Computed values

* clean tungsten (110) surface, reaction MoOCl4 → MoOCl3* + Cl* at a full inhibitor layer of acetic acid (bound by AcOH → C2H3O2* + ½ H2; 7.4 per nm²), 1.48 nm² cell, gas at 10 Pa: transition-state theory on r2SCAN+rVV10 (remark: not checked against measurements; each molecule is taken to wait as the bound ion; from a constrained structure, not a true saddle; the inhibitors move aside, over an unknown barrier; the top may be a constrained point on the way into the layer; with estimated vibrations) log k<sub>b</sub> (base 10, backward reaction, s⁻¹) at 400 °C 1.9
* clean molybdenum (110) surface, reaction CH3S* → CH3* + S* at a full inhibitor layer of methanethiol (bound by MeSH → CH3S* + ½ H2; 7.8 per nm²), 1.54 nm² cell: transition-state theory on optB88-vdW//r2SCAN+rVV10 (remark: r2SCAN+rVV10 missed its lab check on layers' densities and losses; the products may lie far above their lowest places) log k<sub>b</sub> (base 10, backward reaction, s⁻¹) at 250 °C 5.2
* a-HfO<sub>2</sub> with a surface OH coverage of 6.7 per nm², reaction [C2H5S]* + HfCl4 → Cl* + [C2H5S]HfCl3 at a full inhibitor layer of ethanethiol (bound by EtSH + OH* → C2H5S* + H2O; 3.3 per nm²), less one molecule per cell,, 1.19 nm² cell, gas at 10 Pa: transition-state theory on HSE06-D3(BJ)//r2SCAN+rVV10 (remark: not checked against measurements; from a constrained structure, not a true saddle; in the adsorbed product the ligand only bridges to the surface; one patch of a glass that a learned potential made; the true top may be higher; with estimated vibrations) log k<sub>b</sub> (base 10, backward reaction, s⁻¹) at 250 °C 7.9
* a-Al<sub>2</sub>O<sub>3</sub> with a surface OH coverage of 7.2 per nm², reaction [C2H5O]* + MoOCl4 → Cl* + [C2H5O]MoOCl3 at a full inhibitor layer of ethanol (bound by EtOH + OH* → C2H5O* + H2O; 5.4 per nm²), less one molecule per cell,, 1.11 nm² cell, gas at 10 Pa: transition-state theory on optB88-vdW//r2SCAN+rVV10 (remark: not checked against measurements; an unconfirmed saddle; in the adsorbed product the ligand only bridges to the surface; one patch of a glass that a learned potential made; the slab has a lower form; with estimated vibrations) log k<sub>b</sub> (base 10, backward reaction, s⁻¹) at 400 °C 11.0
* amorphous SiO<sub>2</sub> slab terminated by 4.1 F per nm², reaction RuO4 → RuO4 (which only trades O with the surface, and is left with no bond to it), 1.45 nm² cell, gas at 10 Pa: transition-state theory on ωB97M-V//r2SCAN+rVV10 (remark: r2SCAN+rVV10 missed its lab check on sticking probabilities; a product has no bond to the surface, and might desorb; its electronic state is in doubt; one patch of a glass that a learned potential made; other bonds change too; the slab has a lower form; with estimated vibrations) log k<sub>b</sub> (base 10, backward reaction, s⁻¹) at 250 °C -9.3
* amorphous Si<sub>3</sub>N<sub>4</sub> with 4.3×10¹⁴ cm⁻² NH<sub>2</sub> and 4.3×10¹⁴ cm⁻² NH, reaction N-H* + HfI4 → N-HfI3* + HI at a full inhibitor layer of butanal (bound by butanal → C4H8O*; 0.9 per nm²), 1.16 nm² cell, gas at 10 Pa: transition-state theory on rev-vdW-DF2//r2SCAN+rVV10 (remark: not checked against measurements; its edge-sharing tetrahedra may be unusually reactive; one patch of a glass that a learned potential made; other bonds change too; the slab has a lower form; with estimated vibrations) log k<sub>b</sub> (base 10, backward reaction, s⁻¹) at 250 °C 7.9, E<sub>a</sub>,des of the gaseous product at 250 °C (Arrhenius) 0.69 eV, log10 of the first-order rate constant for desorption of the gaseous product in s⁻¹ at 250 °C 9.2
* O-terminated TiN(111) with 1 ML O on the sites of the next N layer and H on 1/3 of the O atoms, reaction O-H* + Hf(NO3)4 → O-Hf(NO3)3* + HNO3, 0.93 nm² cell, gas at 10 Pa: transition-state theory on r2SCAN+rVV10 (remark: this method missed its lab check on sticking probabilities; a lower path may exist) log k<sub>b</sub> (base 10, backward reaction, s⁻¹) at 250 °C 11.5, log10 of the reaction probability per impingement at T = 250 °C -1.1
* bare Cu(111), reaction C4H10N* + H2 → BuNH2 + H* at a full inhibitor layer of butylamine (bound by BuNH2 → C4H10N* + ½ H2; 6.1 per nm²), 1.48 nm² cell, gas at 10 Pa: transition-state theory on optB88-vdW//r2SCAN+rVV10 (remark: r2SCAN+rVV10 missed its lab check on layers' densities and losses; a higher saddle may lie on the way; an unconfirmed saddle; the saddle may be that of another motion; with estimated vibrations) log k<sub>b</sub> (base 10, backward reaction, s⁻¹) at 250 °C 2.4, log10 of the reaction probability per impingement at T = 250 °C -9.6
* bare Ru(0001), reaction Hf(MeCp)2Me(OMe) → C14H19HfO* + H* (by C-H scission; Hf(MeCp)2Me(OMe) = methoxo(methyl)bis(methylcyclopentadienyl)hafnium) at a full inhibitor layer of (dimethylamino)trimethylsilane (bound by SiMe3(NMe2) → SiC5H14N* + ½ H2; 1.9 per nm²), less one molecule per cell,, 1.57 nm² cell, gas at 10 Pa: transition-state theory on r2SCAN+rVV10 (remark: not checked against measurements; an unconfirmed saddle; other bonds change too; the inhibitors move aside, over an unknown barrier; with estimated vibrations) log k<sub>b</sub> (base 10, backward reaction, s⁻¹) at 250 °C 2.8, log10 of the reaction probability per impingement at T = 250 °C 0.0